| Compound | Symmetry | Case | Theory | Mean outward shift of the defect site's first shell of neighbours [Å] | Largest shift of a host atom [Å] |
|---|---|---|---|---|---|
| Cu2GaAlS4 | I-4 | neutral vacant Cu site (Va_Cu) (site 2 of 2), biaxial ε∥ = +2.25% on (001), 32 atoms/cell | PBE | -0.037 | 0.074 |